DFT results

| Formula | Symmetry | Case | Theory | Result |
|---|---|---|---|---|
| LaCo2Ga5 | Immm | - | PBEsol | density of states within about 0.4 eV of the Fermi level 0.553 states/eV per atom; shear modulus (Hill average) 48.40 GPa; Young's modulus (Hill average) 125.1 GPa; Poisson's ratio (Hill average) 0.293; longitudinal speed of sound in a polycrystal 4.647 km/s; transverse speed of sound in a polycrystal 2.516 km/s |
| Sr4PtAu | P-1 | - | HSE06 | density of states within about 0.4 eV of the Fermi level 0.582 states/eV per atom |
| ordered ZrPtSe₃.₅Te₀.₅ | P3m1 | +1.5% uniaxial deformation along [1-100], cell otherwise fixed | optB86b-vdW | density of states within about 0.4 eV of the Fermi level 0.268 states/eV per atom |
| La2FeMo3C4 | C222 | - | r²SCAN | density of states within about 0.4 eV of the Fermi level 0.648 states/eV per atom; highest zone-centre vibration of the computed cell 524.8 cm⁻¹ |
| Cu1 Pd3 Pt2 | P4/mmm | - | PBEsol | density of states within about 0.4 eV of the Fermi level 1.342 states/eV per atom |
| C6 Ge5 W1 | C222 | - | HSEsol | density of states within about 0.4 eV of the Fermi level 0.261 states/eV per atom |
| Mo1 N2 Ta1 | P-6 | - | r²SCAN | density of states within about 0.4 eV of the Fermi level 0.438 states/eV per atom |
| Pb2Ge7Si | Cm | - | PBEsol | density of states within about 0.4 eV of the Fermi level 0.126 states/eV per atom; highest zone-centre vibration of the computed cell 359.8 cm⁻¹ |
| MnRu3Sn8 | P422 | - | PBEsol | density of states within about 0.4 eV of the Fermi level 0.640 states/eV per atom; spin polarisation near the Fermi level -16.86 %; highest zone-centre vibration of the computed cell 251.6 cm⁻¹; largest spin moment on one atom 3.018 μB |
| Cr1 Mo2 N2 Ta1 | P4mm | - | r²SCAN | density of states within about 0.4 eV of the Fermi level 0.383 states/eV per atom; spin polarisation near the Fermi level 13.40 %; largest spin moment on one atom 2.416 μB |
| C2 Nb1 Ti3 | R-3m | - | N12 | density of states within about 0.4 eV of the Fermi level 0.674 states/eV per atom |
| Nb1 S4 Ti1 | P-1 | - | rVV10 | density of states within about 0.4 eV of the Fermi level 0.509 states/eV per atom; highest zone-centre vibration of the computed cell 373.1 cm⁻¹ |